rev-vdW-DF2//r2SCAN+rVV10 run on α-quartz SiO2(0001) with a geminal silanol density of 9.7 nm⁻², etch step (*O)2SiF2 + ClF3(g) → (*O)SiF3 + *OClF2 (ClF3 breaking the Si-O back bond), supercell cross-section 1.44 nm² (remark: r2SCAN+rVV10 missed its lab check on barriers; a lower path may exist) finished: reaction barrier measured from the adsorbed initial state = 1.43 eV, ETS (relative to separated reactants) = 0.83 eV, Ea,rev = 0.37 eV, ΔE‡_overall (maximum of Ej − Ei with state j after state i) = 1.43 eV